Calculated properties

Crystal & Case & Theory & Remark & Relative Gibbs energy of transition state 5 (Si–N scission, 25 °C, separated reactants = 0) [kJ mol⁻¹] \\
\hline
aqueous etching reaction in which HF acts with HCl to split the Si–N bond of Si(NH$_2$)F$_2$-N(SiH$_3$)$_2$ (a model cluster for Si3N4) & 3 further explicit waters, etchant at 1 mol/L, its parts already together, associative path & r²SCAN-D4/SMD//B3LYP-D4 & this method missed its lab check; a structure keeps a stray imaginary mode & -55.4 \\